DFT results

compound	case	method	remark	enthalpy change from the free reactants at 298 K [kJ mol⁻¹]
intermediate of the gas-phase ligand exchange MoH2Cp2 + Al(CH3)3 → MoH2(CH3)Cp + Al(CH3)2Cp	singlet state, old and new bonds both present	PW6B95-D3(BJ)//ωB97X-D3(BJ)	not checked against measurements	158.4
pre-reactive complex for the protonolysis reaction IrF6 + N2H4 → Ir(NH2NH)F5 + HF in the gas phase	spin multiplicity 4	PW6B95-D3(BJ)//ωB97X-D3(BJ)	not checked against measurements; strong spin-orbit coupling is left out	-210.0
pre-reactive complex of the abstraction RuCl2(CO)3 + SiH3 → RuCl(CO)3 + SiH3Cl in the gas phase	spin doublet	ωB97M-V//ωB97X-D3(BJ)	not checked against measurements	-129.7
pre-reactive complex for the protonolysis reaction HfCl4 + H2O2 → Hf(OOH)Cl3 + HCl in the gas phase	calculated as a singlet	PW6B95-D3(BJ)//ωB97X-D3(BJ)	not checked against measurements	-57.4
post-reactive complex for SiH3N(CH3)2 + SiH2Cl2 → SiH3SiHCl2 + HN(CH3)2 (silylation, gas phase)	calculated as a singlet	PW6B95-D3(BJ)//ωB97X-D3(BJ)	not checked against measurements	16.4
the reactant complex of the gas-phase ligand exchange Ti(N(CH3)2)4 + AlH3 → TiH(N(CH3)2)3 + AlH2(N(CH3)2)	singlet	PW6B95-D3(BJ)//ωB97X-D3(BJ)	not checked against measurements	-140.1
product complex of the gas-phase ligand exchange Al(CH3CH(CH3)O)(CH3)2 + Si2H6 → AlH(CH3)2 + CH3CH(CH3)OSiH2SiH3	calculated as a singlet	ωB97M-V//ωB97X-D3(BJ)	not checked against measurements	-33.1
encounter complex of NbI5 and SiH2 preceding the gas-phase insertion that yields Nb(SiH2I)I4	calculated as a singlet	PW6B95-D3(BJ)//ωB97X-D3(BJ)	not checked against measurements	-150.5
the reactant complex of the gas-phase oxidative addition Ir(EtCp) + SiH2Cl2 → IrH(SiHCl2)(EtCp)	triplet	PW6B95-D3(BJ)//ωB97X-D3(BJ)	not checked against measurements; strong spin-orbit coupling is left out	-115.4
pre-reactive complex for the protonolysis reaction NbBr5 + N2H4 → Nb(NH2NH)Br4 + HBr in the gas phase	calculated as a singlet	ωB97M-V//ωB97X-D3(BJ)	not checked against measurements	-116.3
the reactant complex of the gas-phase ligand exchange TiF4 + AlH(CH3)2 → TiHF3 + Al(CH3)2F	singlet	ωB97M-V//ωB97X-D3(BJ)	not checked against measurements	-56.9
HfH(CH3O)3···CH3OSiH2SiH3 product complex formed by gas-phase ligand exchange between Hf(CH3O)4 and Si2H6	calculated as a singlet	ωB97M-V//ωB97X-D3(BJ)	not checked against measurements	11.2
reactant complex for HN(CH3)2 + cyclo[NHSiH2NHSiH2] → CH3N(CH3)SiH2NHSiH2NH2 in the gas phase	singlet; second reactant: a molecular model of a silazane ring of two Si; surface modeled: silicon nitride	r²SCAN-D4//ωB97X-D3(BJ)	not checked against measurements; a structure keeps a stray imaginary mode	-34.4
gas-phase oxidative-addition intermediate (reactants RuCl2(CO)2 + H2, product RuH2Cl2(CO)2)	singlet state, old and new bonds both present	PW6B95-D3(BJ)//ωB97X-D3(BJ)	not checked against measurements	-25.3
the product complex of the gas-phase ligand exchange Ru(C2H5)Cp(CO)2 + AlH(CH3)2 → RuHCp(CO)2 + Al(C2H5)(CH3)2	singlet	ωB97M-V//ωB97X-D3(BJ)	not checked against measurements	-111.7
encounter complex for gas-phase conversion of Al(CH3)2Cl and SiH2Cl2 into AlH(CH3)Cl and SiHCl2CH3 by ligand exchange	calculated as a singlet	PW6B95-D3(BJ)//ωB97X-D3(BJ)	not checked against measurements	-33.8
intermediate in the gas-phase ligand-exchange reaction AlCl3 + AlI3 → AlCl2I + AlClI2	singlet state, old and new bonds both present	PW6B95-D3(BJ)//ωB97X-D3(BJ)	not checked against measurements	-119.2
the reactant complex of the gas-phase oxidative addition Ir(MeCp) + CH3OH → IrH(CH3O)(MeCp)	triplet	ωB97M-V//ωB97X-D3(BJ)	not checked against measurements; strong spin-orbit coupling is left out	-103.7
the reactant complex of the gas-phase reaction Si(OCH3)3(CH2CH2CH3) + SiF(OSiH3)3 → SiF(OCH3)2(CH2CH2CH3) + Si(OCH3)(OSiH3)3	singlet; second reactant: a molecular model of a fluoride; surface modeled: silica	ωB97M-V//ωB97X-D3(BJ)	not checked against measurements	-37.5
product complex of the gas-phase ligand exchange Cu(iPr-amd) + Zn(C2H5)2 → Cu(C2H5) + Zn(iPr-amd)(C2H5)	singlet; iPr-amd: N,N'-diisopropylacetamidinate	PBE0-D3(BJ)//ωB97X-D3(BJ)	not checked against measurements	-188.4
pre-reactive complex for the protonolysis reaction BBr3 + CH3OH → BBr2OCH3 + HBr in the gas phase	calculated as a singlet	PBE0-D3(BJ)//ωB97X-D3(BJ)	not checked against measurements	-56.7
product complex of the gas-phase ligand exchange Cu(iPr-amd) + Al(CH3)2Cl → CuCl + Al(iPr-amd)(CH3)2	singlet; iPr-amd: N,N'-diisopropylacetamidinate	r²SCAN-D4//ωB97X-D3(BJ)	not checked against measurements	-268.7
InF2I···AlFI2 product complex formed by gas-phase ligand exchange between InF3 and AlI3	calculated as a singlet	r²SCAN-D4//ωB97X-D3(BJ)	not checked against measurements	-350.0
the reactant complex of the gas-phase addition MoO2F2 + H2O → MoO(OH)2F2	singlet	ωB97M-V//ωB97X-D3(BJ)	not checked against measurements	-48.1
the reactant complex of the gas-phase reaction Mo(cyclo[CH2CHCHCHCHCHCH])(CO)2 + C6H5OH → MoH(cyclo[CH2CHCHCHCHCHCH])(OC6H5)(CO)2	singlet; second reactant: a molecular model of a phenolic hydroxyl; surface modeled: an oxidised carbon mask, or a resist	PW6B95-D3(BJ)//ωB97X-D3(BJ)	not checked against measurements	-80.0
reactant complex of the gas-phase oxygen transfer Ru(PhEt) + N2O → RuO(PhEt) + N2	triplet; PhEt: ethylbenzene	ωB97M-V//ωB97X-D3(BJ) (ωB97X-V for some structures)	not checked against measurements	-80.2
RuHCl(CO)3···SiH3SiH2Cl product complex formed by gas-phase ligand exchange between RuCl2(CO)3 and Si2H6	calculated as a singlet	ωB97M-V//ωB97X-D3(BJ)	not checked against measurements	-115.1
pre-reaction complex of the gas-phase oxidative addition CuCl + HI → CuHClI	calculated as a singlet	PW6B95-D3(BJ)//ωB97X-D3(BJ)	not checked against measurements	-91.9
product complex of the gas-phase abstraction WH2Cp2 + H → WHCp2 + H2	spin doublet	r²SCAN-D4//ωB97X-D3(BJ)	not checked against measurements; strong spin-orbit coupling is left out	-128.3
product-side complex along the gas-phase abstraction path from IrF6 + CH3 to IrF5 + CH3F	total spin 1	PW6B95-D3(BJ)//ωB97X-D3(BJ)	not checked against measurements; strong spin-orbit coupling is left out	-256.3
product adduct of Si(OCH2)(OCH3)2(CH2CH2CH3) and Si(OH)(OSiH3)3 resulting from the gas-phase reaction between Si(OCH3)3(CH2CH2CH3) and Si(O)(OSiH3)3	doublet; second reactant: a molecular model of a non-bridging oxygen, which is an Si-O radical; surface modeled: silica	PBE0-D3(BJ)//ωB97X-D3(BJ)	not checked against measurements	-149.5
the product complex of the gas-phase protolysis TiCl4 + N2H4 → Ti(NH2NH)Cl3 + HCl	singlet	PW6B95-D3(BJ)//ωB97X-D3(BJ)	not checked against measurements	-12.2